## La3Zn2 in I4/mmm, (001) surface, 9.5 Å film
vdW-DF3-opt2 results
surface energy γ: 0.82 J/m²